Computed values

With PBE0-D3(BJ)//ωB97X-D3(BJ), we obtain for the dissociation of SiF₂(NCO) into SiF(NCO) and F in the gas phase (remark: not checked against measurements) a bond dissociation energy at 0 K of 4.66 eV.

Calculations on the gas-phase dissociation AlMeBr → AlMe + Br with PBE0-D3(BJ)//ωB97X-D3(BJ) (remark: not checked against measurements) yield a bond dissociation energy at 0 K of 3.09 eV.

Calculations on the dissociation of CHBrI₂ into CHBrI and I in the gas phase with B2GP-PLYP-D3(BJ)//ωB97X-D3(BJ) (remark: not checked against measurements) yield a bond dissociation energy at 0 K of 1.93 eV.

Calculations on the gas-phase dissociation AlMe2(NSi2H6) → AlMe(NSi2H6) + CH3 with B2GP-PLYP-D3(BJ)//ωB97X-D3(BJ) (remark: not checked against measurements) yield a bond dissociation energy at 0 K of 3.49 eV.

With ωB97M-V//ωB97X-D3(BJ), we obtain for Ir(OAc)₃(g) dissociating to Ir(OAc)₂(g) and OAc(g) (remark: not checked against measurements) a bond dissociation energy at 0 K of 3.45 eV.

With B2GP-PLYP-D3(BJ)//ωB97X-D3(BJ), we obtain for the gas-phase dissociation Ru(MeCp)(dmpd) → Ru(dmpd) + MeCp (dmpd: 2,4-dimethylpentadienyl) (remark: not checked against measurements) a bond dissociation energy at 0 K of 5.75 eV.

Calculations on the gas-phase dissociation SiH3(CH2tBu) → SiH3 + CH2tBu with ωB97M-V//ωB97X-D3(BJ) (remark: not checked against measurements) yield a bond dissociation energy at 0 K of 3.68 eV.

Calculations on CH₂FCHF₂(g) dissociating to CHF₂(g) and CH₂F(g) (parent molecule: 1,1,2-trifluoroethane) with r²SCAN-D4//ωB97X-D3(BJ) (remark: not checked against measurements) yield a bond dissociation energy at 0 K of 3.63 eV.

Calculations on the dissociation of WClBr into WCl and Br in the gas phase with CCSD(T)//ωB97X-D3(BJ) (remark: not checked against measurements; a ground state's spin is unsure) yield a bond dissociation energy at 0 K of 3.86 eV.

With B2GP-PLYP-D3(BJ)//ωB97X-D3(BJ), we obtain for the gas-phase dissociation nPrCHO → CH3CH2CH2CO + H (parent molecule: butanal) (remark: not checked against measurements) a bond dissociation energy at 0 K of 3.65 eV.

With ωB97M-V//ωB97X-D3(BJ), we obtain for the gas-phase dissociation Mo(PhEt)(CO)3 → Mo(CO)3 + PhEt (PhEt: ethylbenzene) (remark: not checked against measurements) a bond dissociation energy at 0 K of 2.80 eV.

With r²SCAN-D4//ωB97X-D3(BJ), we obtain for the gas-phase dissociation C3H8 → iPr + H (parent molecule: propane) (remark: not checked against measurements) a bond dissociation energy at 0 K of 3.89 eV.

With PBE0-D3(BJ)//ωB97X-D3(BJ), we obtain for the dissociation of Ru(O)H₂ into Ru(O)H and H in the gas phase (remark: not checked against measurements) a bond dissociation energy at 0 K of 2.66 eV.

With ωB97M-V//ωB97X-D3(BJ), we obtain for the gas-phase dissociation NiI(NH2) → NiI + NH2 (remark: not checked against measurements) a bond dissociation energy at 0 K of 2.79 eV.

With B2GP-PLYP-D3(BJ)//ωB97X-D3(BJ), we obtain for the gas-phase dissociation GeMe3(SMe) → GeMe2(SMe) + CH3 (remark: not checked against measurements) a bond dissociation energy at 0 K of 3.28 eV.

With PBE0-D3(BJ)//ωB97X-D3(BJ), we obtain for the dissociation of FeBr₂ into FeBr and Br in the gas phase (remark: not checked against measurements; a ground state's spin is unsure) a bond dissociation energy at 0 K of 4.05 eV.

Calculations on the gas-phase dissociation HfClBr2 → HfClBr + Br with CCSD(T)//ωB97X-D3(BJ) (remark: not checked against measurements) yield a bond dissociation energy at 0 K of 4.41 eV.

Calculations on the dissociation of HfCl₂Br into HfCl₂ and Br in the gas phase with r²SCAN-D4//ωB97X-D3(BJ) (remark: not checked against measurements) yield a bond dissociation energy at 0 K of 4.75 eV.

Calculations on the gas-phase dissociation GeCl(OH)2 → Ge(OH)2 + Cl with B2GP-PLYP-D3(BJ)//ωB97X-D3(BJ) (remark: not checked against measurements) yield a bond dissociation energy at 0 K of 1.81 eV.

Calculations on the gas-phase dissociation SnCl4(NCMe) → SnCl4 + MeCN (NCMe: acetonitrile) with PBE0-D3(BJ)//ωB97X-D3(BJ) (remark: not checked against measurements) yield a bond dissociation energy at 0 K of 0.29 eV.

With PBE0-D3(BJ)//ωB97X-D3(BJ), we obtain for the gas-phase dissociation Si(OH)2(OEt)2 → Si(OH)2(OEt) + OEt (remark: not checked against measurements; a structure keeps a stray imaginary mode) a bond dissociation energy at 0 K of 4.98 eV.

Calculations on the gas-phase dissociation ZrCl3(NHtBu) → ZrCl3 + NHtBu with B2GP-PLYP-D3(BJ)//ωB97X-D3(BJ) (remark: not checked against measurements) yield a bond dissociation energy at 0 K of 4.30 eV.

Calculations on the gas-phase dissociation SnMeI → SnMe + I with r²SCAN-D4//ωB97X-D3(BJ) (remark: not checked against measurements) yield a bond dissociation energy at 0 K of 2.84 eV.

Calculations on CF₃CH₂CHF₂(g) dissociating to CF₃CH₂(g) and CHF₂(g) (parent molecule: 1,1,1,3,3-pentafluoropropane) with PBE0-D3(BJ)//ωB97X-D3(BJ) (remark: not checked against measurements) yield a bond dissociation energy at 0 K of 3.87 eV.